| Compound | Space group | Case | Method | Remark | Calculated energy of the lowest unoccupied state relative to the highest occupied state [eV] |
|---|---|---|---|---|---|
| In3Ga2AlN6 | P3m1 | Fe substituting for Ga (site 2 of 2), 1 in 6 | DFT-LDA | doubtful: the moment doesn't fit the electron count, so bands are partly filled on this k-mesh | 0.000 |
| Ga6As5Sb | R3 | Ge substituting for Ga (site 3 of 4), 1 in 12 | DFT (PBEsol) | - | 0.000 |
| Ge11Si3 | P1 | Sb substituting for Ge (site 6 of 11), 1 in 22 | DFT (PBEsol) | - | 0.000 |
| InAlPSb | P1 | Si substituting for Al (site 3 of 3), 1 in 6 | optB88-vdW | - | 0.000 |
| marcasite-type ruthenium diantimonide | - | Fe atom occupying a Ru lattice site (FeRu), 25% Fe-doped, under -2.4% (001) epitaxial strain | mBJ | - | 0.117 |
| SnSiGe2 | No. 156 | - | DFT (PBE) | - | 0.000 |
| MoPb2 | P3212 | - | DFT (PBE) | - | 0.000 |
| W2MoS6 | - | Bi atom occupying a W lattice site (BiW) (site 1 of 2) in a sheet, x_Bi = 25% | HSE03 | - | 0.000 |
| Sn2Ge5Si5 | No. 6 | - | DFT (r2SCAN) | - | 0.191 |
| La2TiBiO6 | R3 | neutral H interstitial, 30-atom cell | hybrid DFT (HSE06) | - | 1.612 |
| CuPt-ordered InGaAs2 | - | - | DFT (r2SCAN) | - | 0.107 |
| W2Se3Te | No. 8 | neutral W-on-Te antisite (WTe), 24-atom supercell | DFT-LDA | - | 0.000 |
| SiGe | No. 160 | neutral Ge vacancy (VGe) (next to 1 Ge and 3 Si), 32-atom supercell | DFT (PBE) | - | 0.000 |
| W4S3Te5 | No. 156 | neutral Te vacancy (VTe) (site 3 of 5), 48-atom supercell | DFT-LDA | - | 0.181 |
| Ta2Se8I | No. 97 | - | DFT (r2SCAN) | - | 0.000 |
| MoSeTe | No. 187 | neutral Mo self-interstitial (Mo_i), 24-atom supercell | rev-vdW-DF2 | - | 0.000 |
| Na3AsSe3 | No. 198 | I atom occupying a Se lattice site (ISe), on 1 of 12 sublattice sites | mBJ | - | 1.300 |
| In3P2Sb | No. 156 | Sn atom occupying a Sb lattice site (SnSb), on 1 of 4 sublattice sites | r²SCANh | - | 0.000 |
| 2H-germanium | - | Sb substitutional (SbGe), 25% Sb-doped, under +1.5% (0001) epitaxial strain | DFT (PBEsol) | - | 0.000 |
| Co4GeSi3 | No. 146 | neutral Si-on-Co antisite (SiCo) (next to 6 Co, 1 Ge and 6 Si), 32-atom supercell | DFT (PBE) | - | 0.000 |
| CdZrP2 | No. 156 | Hf atom occupying a Zr lattice site (HfZr), on 1 of 9 sublattice sites | DFT (PBEsol) | - | 0.000 |
| Ge6Si | No. 2 | Bi atom occupying a Ge lattice site (BiGe) (site 1 of 6), on 1 of 24 sublattice sites | DFT (PBE) | - | 0.000 |
| Mo4SSeTe6 | No. 156 | - | DFT (PBE) | - | 0.000 |
| AlGe10Si | No. 1 | distant pair | GFN1-xTB (tight binding) | - | 0.000 |